According to LAK, Pd2FeCo [Pmm2, no. 25] (lattice parameters set to Mn2FeCo values) has a magnetization M of 1.33 Bohr magnetons per atom.
According to PBEsol, Co3Pd4Ni3 [Cm, no. 8] (ε_[100] = -2.4%, uniaxial) has a magnetization M of 0.89 Bohr magnetons per atom.
According to r2SCAN, FePdCo2 [I4/mmm, no. 139] has a magnetization M of 1.74 Bohr magnetons per atom.
According to r2SCAN, V4Mn2Ni3O18 [P-1] has a magnetization M of 0.37 Bohr magnetons per atom.
At the PBEsol level, Cr3Te4 [C2/m, no. 12] (ferromagnetic order) shows a magnetization M of 1.38 Bohr magnetons per atom. When Cr3Te4 (C2/m) is measured, the saturation moment per atom is 0.857 μB (approximate, printed per Cr atom).
At the TPSS level, RuFe3Pb4 [R3, no. 146] (lattice parameters set to RuFe3Sn4 values) shows a magnetization M of 0.63 Bohr magnetons per atom.
According to PBE+U, CaCo2Si2O8 [P1] has a magnetization M of 0.61 Bohr magnetons per atom.
At the BLYP level, CrCdTe2 [R3m] shows a magnetization M of 1.00 Bohr magnetons per atom.
According to PBE+U, KLiMnO2 [C2/m] has a magnetization M of 0.00 Bohr magnetons per atom.
At the BLYP level, Ti2CoCu [P4/mmm, no. 123] shows a magnetization M of 0.06 Bohr magnetons per atom.
According to PBE, Pt3Fe2Ni [Pmm2] has a magnetization M of 1.21 Bohr magnetons per atom.
According to PBE, TaMnFe4 [P-6m2, no. 187] (lattice parameters set to VMnFe4 values) has a magnetization M of 1.30 Bohr magnetons per atom.
According to revPBE, Fe6SnGe2Si3 [P3m1, no. 156] has a magnetization M of 0.55 Bohr magnetons per atom.
According to PBE, Mn3AgN [P-4m2] has a magnetization M of 0.00 Bohr magnetons per atom.
According to PBE, MnCoNiPb [F-43m, no. 216] (lattice parameters set to MnCoNiSn values) has a magnetization M of 1.24 Bohr magnetons per atom.
According to PBEsol, WMoCo6 [P-6m2, no. 187] (-0.5% (0001) biaxial strain) has a magnetization M of 0.19 Bohr magnetons per atom.